DFT results

At the DFT-r2SCAN level, tetragonal Rh2KAs2 (001) [I4/mmm] shows a surface formation energy of 0.36 J m⁻². According to DFT-r2SCAN, the (201) surface of In3S4 [C2/m] has a surface formation energy of 0.22 J m⁻². At the DFT-PBEsol level, thallium indium disulfide-II (10-17) [R-3m] shows a surface formation energy of 0.27 J m⁻². At the DFT-r2SCAN level, LiNbO3-type zinc metatitanate (11-20) shows a surface formation energy of 1.35 J m⁻². At the DFT-r2SCAN level, rhombohedral Si3Te2O12 (10-14) [R-3] shows a surface formation energy of 1.36 J m⁻². At the r²SCAN+rVV10 level, trigonal Mg2DyS3 (10-11) [P-3m1] shows a surface formation energy of 0.89 J m⁻². At the DFT-r2SCAN level, tetragonal Bi8SiF6 (112) [I4mm] (remark: perhaps lowered by a distortion) shows a surface formation energy of 0.05 J m⁻². At the r²SCAN+rVV10 level, orthorhombic AgGe2AsP2 (100) [Cmc2_1] shows a surface formation energy of 0.70 J m⁻².